Simulation summary

| crystal | space group | case | functional | remark | energy of formation [eV] |
|---|---|---|---|---|---|
| In3Ga3WO12 | R3 | neutral Ga vacancy, 38-atom cell, from the pure elements | DFT-HSE06 | - | 9.38 |
| Ga2B4As3Sb3 | #156 | As_B⁰ defect (site 2 of 4), 36-atom cell, chemical potentials of the pure elements | SevenNet-l3i5 (machine-learned potential) | - | 0.59 |
| NaBa4CuC2O10 | I-42m | neutral C vacancy, 36-atom cell, from the pure elements | r2SCAN+rVV10 | - | 6.94 |
| Si3CSn2 | #8 | V_Si⁰ defect (site 3 of 3), 36-atom cell, chemical potentials of the pure elements | PET-OMat-S (machine-learned potential) | - | 2.59 |
| Hf2FeIr2CoGa2 | P-4m2 | neutral Fe-on-Co antisite, 32-atom cell, from the pure elements | DFT (LDA) | doubtful: it includes the strain energy of another functional's geometry | 0.16 |
| GaZnTi2 | #123 | Ga_Ti⁰ defect, 32-atom cell, chemical potentials of the pure elements | BEEF-vdW | doubtful: it includes the strain energy of another functional's geometry | 0.36 |
| MnK6Te4 | #186 | V_Te⁰ defect (7-fold site), 44-atom cell, chemical potentials of the pure elements | r2SCAN+rVV10 | doubtful: it includes the strain energy of another functional's geometry | 4.28 |
| Cr2ZnTe4 | #227 | Zn_i⁰ defect, 28-atom cell, chemical potentials of the pure elements | DFT-r2SCAN | - | 1.19 |
| Ti3Mo2Ni | P4/mmm | neutral Ti vacancy (8-fold site), 24-atom cell, from the pure elements | DFT-HSE06 | doubtful: it includes the strain energy of another functional's geometry | 4.10 |
| CoTi3S6 | #148 | V_Ti⁰ defect (site 1 of 2), 30-atom cell, chemical potentials of the pure elements | MACE-MPA-0 (machine-learned potential) | - | 4.78 |
| Zn5Cu2Rh | #12 | V_Zn⁰ defect (next to 4 Cu, 2 Rh and 6 Zn), 32-atom cell, chemical potentials of the pure elements | DFT (LDA) | doubtful: it includes the strain energy of another functional's geometry | 1.97 |
| Ti4Mo | P-1 | neutral Ti-on-Mo antisite, 30-atom cell, Ti-rich | DFT-HSE06 | doubtful: it includes the strain energy of another functional's geometry | 0.47 |
| ordered GaAs0.4Sb0.6 | #8 | V_Ga⁰ defect (site 3 of 5), 30-atom cell, chemical potentials of the pure elements | PET-OMat-S (machine-learned potential) | - | 2.36 |
| TaNbAsP | Cc | neutral Ta vacancy (site 2 of 2), 32-atom cell, from the pure elements | DFT-r2SCAN | - | 3.76 |
| Ti4SnTe8 | I-4m2 | neutral Te vacancy (3-fold site), 26-atom cell, from the pure elements | PET-OMat-S (machine-learned potential) | - | 2.94 |
| Ru2Ti5C3 | #166 | V_Ti⁰ defect (site 1 of 3), 40-atom cell, chemical potentials of the pure elements | DFT-PBEsol | - | 7.92 |